{"compound": "amorphous ZrO2/amorphous Al2O3 heterostructure", "system": "O atom (bonded to 1 H at 0.96 Å and 3 Zr at 2.21 to 2.40 Å; bonded to the added H; 0.5 Å into the amorphous ZrO2 from the interface) at interstitial H (charge +1; at the interface) in a stack", "method": "PBEsol ΔSCF on HSE06 geometries", "remark": "atoms' shifts narrowly missed their lab check; one small model of the interface", "O 1s chemical shift from the average binding energy in the bulk-like region of the amorphous ZrO2 in the absence of the defect [eV]": 2.41, "O 1s ΔBE (initial-state part, ref. mean BE inside a-ZrO2 without the defect) [eV]": 1.58, "final-state contribution to the O 1s core-level shift relative to the mean line inside defect-free amorphous ZrO2 [eV]": 0.83}
{"compound": "In-Ga-Zn oxide (amorphous, 5:1:3 metal atomic ratio)", "system": "O atom (neighbours Ga at 1.95 Å (which has 4 O), In at 2.10 Å (6 O), In at 2.12 Å (6 O); 3.27 Å from the defect) at an O vacancy (charge 0; the missing O was bonded to 1 Ga and 2 Zn; nearest metals Ga at 1.6 Å, Zn at 1.7 Å, Zn at 1.7 Å, Zn at 3.0 Å and Zn at 3.2 Å)", "method": "HSE06 ΔSCF on r2SCAN geometries", "remark": "not checked against measurements; a learned potential made the glass", "O 1s core-level shift (CLS) from the mean O binding energy in the pristine film [eV]": -0.13}
{"compound": "In-Ga-Zn oxide (amorphous, 5:1:6 metal atomic ratio)", "system": "O atom (neighbours Zn at 2.07 Å (which has 5 O), In at 2.12 Å (5 O), Zn at 2.13 Å (4 O), In at 2.19 Å (5 O); 2.44 Å from the defect) at an O vacancy holding one H (charge +1; as H on metal; the missing O was bonded to 1 In and 3 Zn; nearest metals Zn at 1.8 Å, In at 2.1 Å, Zn at 2.4 Å, Zn at 2.4 Å and In at 3.6 Å)", "method": "HSE06 ΔSCF on r2SCAN geometries", "remark": "not checked against measurements; a learned potential made the glass; without the cell's charged background, about 0.2 eV higher per unit of positive charge", "O 1s core-level shift (CLS) from the mean O binding energy in the pristine film [eV]": 0.06}
{"compound": "amorphous In-Ga-Zn oxide (In:Ga:Zn = 2:1:1)", "system": "O atom (of those within 4 Å) whose 1s level changes most at interstitial H (charge -1)", "method": "r2SCAN ΔSCF", "remark": "not checked against measurements; a learned potential made the glass; without the cell's charged background, about 0.2 eV higher per unit of positive charge; some sites include a lasting rearrangement of the glass; most sites probably have a lower form", "ΔEB(O 1s) relative to the O average in the defect-free film (mean of the 3 sites coordinated to 1 In, 1 Ga and 1 Zn) [eV]": -0.28}
{"compound": "hydrogen-terminated 4H-SiC(0001) with a single Si–H bond on every outermost Si atom", "system": "O atom (in ClMoO2; bonded to Mo; one of 2 alike) of the adsorbed product of the step Si-H* + MoO2Cl2 → Si-MoO2Cl* + HCl, coverage 1.02 per nm²", "method": "HSE06 ΔSCF on r2SCAN+rVV10 geometries", "remark": "not checked against measurements; the product may have lower forms; less sure, as electrons probably drifted into a level that the hole pulls down", "O 1s XPS chemical shift referenced to the O atom bonded to Mo in the free MoO2Cl2 molecule [eV]": -2.18}
{"compound": "amorphous InGaZnO4 (cooled at 3 K/ps)", "system": "O atom (of a hydroxyl; neighbours In at 2.11 Å (which has 6 O), In at 2.14 Å (6 O); H at 0.980 Å; 0.98 Å from the defect) at interstitial H (charge +1; as a hydroxyl; nearest metals In at 2.6 Å, Zn at 2.6 Å, In at 2.6 Å, Ga at 2.7 Å and Zn at 2.9 Å)", "method": "HSE06 ΔSCF on r2SCAN geometries", "remark": "a learned potential made the glass; includes a lasting rearrangement of the glass; without the cell's charged background, about 0.2 eV higher per unit of positive charge", "O 1s core-level shift (CLS) from the mean O binding energy in the pristine film [eV]": 1.06}
{"compound": "β-gallium oxide", "system": "oxygen-site vacancy next to a magnesium dopant on a gallium site, charge +1, on the O site with 4 Ga at 1.87 to 2.08 Å and the Ga site with 6 O at 1.94 to 2.08 Å, atom: O with 2 Ga at 1.81 Å and 1 Mg at 1.91 Å, 1.9 Å from the defect", "method": "PBEsol ΔSCF on r2SCAN geometries", "remark": "such values missed their lab check", "O 1s core-level shift relative to the same site in the perfect crystal [eV]": -0.23, "O 1s BE shift referenced to the mean over O sites in the pristine host [eV]": -0.12}
{"compound": "amorphous HfO2 film with TiN(001) top and bottom electrodes and 5.2 × 10¹⁴ cm⁻² of extra oxygen", "system": "O atom (bonded to 1 Ti at 1.90 Å and 2 Hf at 1.98 to 2.38 Å; 3.0 Å from the defect's centre; 2.3 Å into the amorphous HfO2 from the electrode's outer plane) at interstitial Cl (2.3 Å into the amorphous HfO2 from the electrode's outer plane) in a stack", "method": "PBEsol ΔSCF on r2SCAN geometries", "remark": "atoms' shifts narrowly missed their lab check; one small model of the interface; the stack has a lower, rebuilt form; includes a wider rearrangement of the stack", "XPS binding-energy shift of O 1s from the same atom's defect-free value [eV]": -0.46, "O 1s ΔBE, initial-state part (with defect minus without, same atom) [eV]": -0.49, "final-state contribution to the O 1s core-level shift relative to the same atom without the defect [eV]": 0.03}
{"compound": "bare (110) face of RuAl", "system": "O atom (bonded to C, and to Al of the surface) of intact adsorbed COS, coverage 1.00 per nm²", "method": "r2SCAN ΔSCF on r2SCAN+rVV10 geometries", "remark": "not checked against measurements; at best metastable, as a reacted form is lower", "O 1s core-level shift (CLS) from O bound to C in gas-phase COS after conversion to the vacuum scale by adding the adsorbate-free surface's work function [eV]": -5.33, "O 1s initial-state shift vs. C-bound O in COS(g), adsorbate-free surface work function added [eV]": -1.43, "final-state relaxation contribution to the O 1s chemical shift from oxygen bonded to carbon in the free COS molecule, vacuum-referenced by adding the adsorbate-free surface's work function [eV]": -3.90}
{"compound": "(001)Si/SiO2 structure (model no. 3)", "system": "O atom (bonded to 3 Si at 1.75 to 1.82 Å; 2.1 Å from the defect's centre; 2.1 Å into the Si from the interface) at a regular Si-Si bond with added H (charge +1; 1.1 Å into the Si from the interface) in a stack", "method": "r2SCAN ΔSCF on HSE06 geometries", "remark": "atoms' shifts narrowly missed their lab check; one small model of the interface; the named bond stays whole, and another breaks; includes this model's interface dipole", "O 1s chemical shift from the average binding energy in the bulk-like region of the amorphous SiO2 in the absence of the defect [eV]": 0.52}
{"compound": "amorphous HfO2/amorphous InGa3Zn2O8 heterostructure", "system": "O atom (bonded to 2 Ga at 1.79 to 2.01 Å and 1 In at 2.14 Å; 3.7 Å from the defect's centre; 2.4 Å into the amorphous InGa3Zn2O8 from the interface) at an O vacancy (charge 0; 4.1 Å into the amorphous InGa3Zn2O8 from the interface) in a stack", "method": "HSE06 ΔSCF", "remark": "atoms' shifts narrowly missed their lab check; one small model of the interface; includes a wider rearrangement of the stack", "XPS binding-energy shift of O 1s from the same atom's defect-free value [eV]": -0.43}
{"compound": "Al2O3 on cation-terminated In0.5Ga0.5As(001)", "system": "O atom (bonded to 4 Al at 1.80 to 2.08 Å; 4.2 Å from the defect's centre; 4.2 Å into the amorphous Al2O3 from the interface) at an O vacancy (charge +2; 3.3 Å into the amorphous Al2O3 from the interface) in a stack", "method": "PBEsol ΔSCF on HSE06 geometries", "remark": "atoms' shifts narrowly missed their lab check; one small model of the interface; the alloy is an ordered stand-in", "O 1s chemical shift from the average binding energy in the bulk-like region of the amorphous Al2O3 in the absence of the defect [eV]": 1.41, "O 1s ΔBE (initial-state part, ref. mean BE inside a-Al2O3 without the defect) [eV]": 1.54, "final-state contribution to the O 1s core-level shift relative to the mean line inside defect-free amorphous Al2O3 [eV]": -0.13}
{"compound": "a-Ga-Zn-O (cation ratio Ga:Zn = 1:1)", "system": "O atom (neighbours Ga at 1.83 Å (which has 4 O), Ga at 1.92 Å (5 O), Zn at 1.93 Å (5 O)), defect-free, quenched sample 1", "method": "r2SCAN ΔSCF", "remark": "not checked against measurements; a learned potential made the glass", "O 1s core-level shift (CLS) from the mean O binding energy in the pristine film [eV]": -0.26}
{"compound": "amorphous SiO2 on amorphous InGaZnO4 (model 2)", "system": "O atom (bonded to 1 H at 0.97 Å, 2 Zn at 1.99 to 2.02 Å and 1 In at 2.28 Å; bonded to the added H; 1.0 Å into the amorphous InGaZnO4 from the interface) at interstitial H (charge +1; 0.1 Å into the amorphous InGaZnO4 from the interface) in a stack", "method": "PBEsol ΔSCF on HSE06 geometries", "remark": "atoms' shifts narrowly missed their lab check; one small model of the interface", "O 1s chemical shift from the average binding energy in the bulk-like region of the amorphous InGaZnO4 in the absence of the defect [eV]": 2.45, "O 1s ΔBE (initial-state part, ref. mean BE inside a-InGaZnO4 without the defect) [eV]": 1.64, "final-state contribution to the O 1s core-level shift relative to the mean line inside defect-free amorphous InGaZnO4 [eV]": 0.81}
{"compound": "In-Ga-Zn oxide (amorphous, 2:2:1 metal atomic ratio)", "system": "O atom (neighbours Ga at 1.82 Å (which has 4 O), In at 2.11 Å (5 O), In at 2.27 Å (6 O); 2.36 Å from the defect) at interstitial H (charge -1; as H on metal; nearest metals In at 2.0 Å, Ga at 2.1 Å, In at 2.2 Å, Ga at 2.6 Å and Ga at 3.0 Å)", "method": "LAK ΔSCF on r2SCAN geometries", "remark": "not checked against measurements; a learned potential made the glass; usually not the lowest form at this charge; without the cell's charged background, about 0.2 eV higher per unit of positive charge", "O 1s core-level shift (CLS) from the mean O binding energy in the pristine film [eV]": -0.42}
{"compound": "In-Ga-Zn oxide (amorphous, 2:1:2 metal atomic ratio)", "system": "O atom (of those within 4 Å) whose 1s level changes most at an O vacancy (charge 0)", "method": "HSE06 ΔSCF on r2SCAN geometries", "remark": "not checked against measurements; a learned potential made the glass; some sites may ionize in a larger cell", "mean shift in O 1s core-electron binding energy (ΔCEBE) across 16 sites, measured from the oxygen average in the defect-free film [eV]": 0.00, "lowest O 1s core-level shift among 16 sites, relative to the mean O 1s binding energy of the defect-free film [eV]": -0.53, "O 1s core-level shift (CLS) from the mean O 1s BE of the defect-free film, maximum across 16 sites [eV]": 0.50, "1-sigma scatter of the oxygen 1s core-electron binding energy shift (ΔCEBE) across 16 sites [eV]": 0.29, "mean O 1s binding-energy shift of the 4 sites coordinated by 2 Ga and 1 Zn, referenced to the mean for O in the defect-free film [eV]": 0.12, "mean O 1s binding-energy shift of the 4 sites coordinated by 2 In and 2 Zn, referenced to the mean for O in the defect-free film [eV]": 0.06}